DFT results

crystal	symmetry	system	theory	result
SnGe5Si8	#44	carbon on the germanium site (CGe) (site 3 of 5), substitution level 1/10	HSE06	computed widest DOS gap near the Fermi level EF 0.779 eV; computed E_gap (HOMO-LUMO) 0.779 eV
TaNbS5	C2	-	LC-ωPBE	computed energy band gap 5.2 eV